With HSE06, we obtain for the (102) surface of Ta2O5 in Pmma (ending in half a plane of TaO over O, from the bulk band edges) an E$_{vac}$ − E$_{VBM}$ of 6.88 eV.
Calculations on SnVO2 in R-3m with r²SCAN yield a size of the spin moment per vanadium atom with spin-orbit interaction included of 1.50 μ_B.
With r2SCAN+rVV10 with HSE06 band edges, we obtain for a missing Li atom (v$_{Li}$) in lithium tetraamidoaluminate (LiAl(NH$_2$)$_4$) in P2$_1$/c, monoclinic (remark: further charges may be stable) a zero-phonon transition energy for electron capture by the q = 0 defect of 2.81 eV, a reorganization energy for electron capture by the q = 0 defect of 1.11 eV, an average phonon energy for electron capture in charge state 0 of 90 meV, a Huang–Rhys factor S (lower bound, electron capture, q = 0) of 12.4, a classical ΔE$_b$ for nonradiative electron capture at charge 0 of 0.65 eV and a vertical emission energy for radiative electron capture by the 0 state of 1.70 eV.
With DD-RSH-CAM, we obtain for a missing Na atom (v$_{Na}$) in NaCuZrS$_3$ in Cmcm, orthorhombic an acceptor ionization energy (-/0) of 0.00 eV and a trap depth E$_c$ − E$_t$ (-/0) of 1.74 eV.
Calculations on the (001) surface of BiNbO4 in P-1 (ending in O over Bi) with r²SCAN yield a surface formation energy of 0.63 J m⁻².
Calculations on S on Al's site in CaAl4S7 in Pmn21 (site 4b at 0.12 0.65 0.22) with HSE06 yield a trap level E$_t$ − E$_v$ (0/+) of 1.65 eV, a donor ionization energy (0/+) of 2.87 eV, an acceptor ionization energy (-/0) of 1.66 eV, a trap depth E$_c$ − E$_t$ (-/0) of 2.86 eV, a trap level E$_t$ − E$_v$ (3-/-) of 3.17 eV and a trap depth E$_c$ − E$_t$ (3-/-) of 1.35 eV.
Calculations on the (10-10) surface plane of alpha-titanium in P6$_3$/mmc, hexagonal (Ti-terminated, with Ti beneath) with r²SCAN yield a work function of 3.87 eV. Measurements on Ti (hcp, P63/mmc) find a work function of 4.33 eV.
Calculations on Al on Ge's site in CdGeN2 in Pna21 with r2SCAN with HSE06 band edges (remark: further charges may be stable) yield a number of unpaired electrons (q = 0) of 1 and a number of unpaired electrons (q = -1) of 0.00.
Calculations on the (100) surface plane of CaMg$_4$Ag in Pmma, orthorhombic (terminated by a half-occupied layer of Mg, with Mg and Mg beneath) with r²SCAN yield a work function of 3.45 eV.
Calculations on Mg on B's site next to Mg on B's site in BN in F-43m with HSE06 yield a pair binding energy (Fermi level at the valence band maximum, isolated defects minus complex) of 0.27 eV, a pair binding energy (Fermi level in the middle of the gap, isolated defects minus complex) of -0.82 eV, a pair binding energy (Fermi level at the conduction band minimum, isolated defects minus complex) of -0.82 eV and a pair binding energy (neutral pair from neutral constituents, isolated defects minus complex) of 0.42 eV.
With r2SCAN with HSE06 band edges, we obtain for Pt incorporated on the Ti sublattice (Pt$_{Ti}$) in rutile (titanium dioxide) a PL FWHM (300 K, electron capture, initial charge +1) of 0.50 eV.
Calculations on ytterbium(II) iodide (YbI$_2$) in P-3m1, trigonal with r2SCAN+rVV10 yield an exfoliation energy per unit area of 11.5 meV/Å^2, an exfoliation energy per atom of 64 meV/atom and a monolayer ionization energy of 3.65 eV.